[PBEsol on HSE06 geometries] 4H-SiC (P63mc), C on Si's site next to Sc on Si's site, 4H polytype, charge 0, spin 1/2, on the hexagonal site of Si and the quasi-cubic site of Si, about Cs symmetry, nucleus: Si with 4 C at 1.84 to 1.88 Å, 1.86 Å from the atom with the most spin, mean of 2 alike (remark: the isotropic part lacks core polarization): isotropic ²⁹Si hyperfine coupling a = 20.9 MHz, axial ²⁹Si hyperfine coupling b (A∥ = a + 2b) = 0.21 MHz
[r2SCAN on HSE06 geometries] α-quartz SiO2 (P3221), S on O's site next to Sn on Si's site, charge +3, spin 1/2, about C1 symmetry, nucleus: Si with 4 O at 1.57 to 1.75 Å, 2.95 Å from the atom with the most spin (remark: the isotropic part lacks core polarization): isotropic ²⁹Si hyperfine coupling a = 2.63 MHz, axial ²⁹Si hyperfine coupling b (A∥ = a + 2b) = -0.35 MHz
[PBEsol on HSE06 geometries] beta-silicon nitride, Rh at the Si position (Rh_Si), charge -2, spin 3/2, about Cs symmetry, nucleus: Si with 4 N at 1.64 to 1.76 Å, 3.08 Å from the atom with the most spin, mean of 2 alike (remark: the isotropic part lacks core polarization): isotropic ²⁹Si hyperfine coupling a = -5.95 MHz, axial ²⁹Si hyperfine coupling b (A∥ = a + 2b) = 0.48 MHz
[PBEsol on HSE06 geometries] diamond cubic Si (Fd-3m), In on Si's site next to Pt on Si's site, charge 0, spin 1/2, about Cs symmetry, nucleus: Si with 4 Si at 2.34 to 2.36 Å, 6.13 Å from the atom with the most spin, mean of 2 alike (remark: the isotropic part lacks core polarization): isotropic ²⁹Si hyperfine coupling a = -20.7 MHz, axial ²⁹Si hyperfine coupling b (A∥ = a + 2b) = -4.07 MHz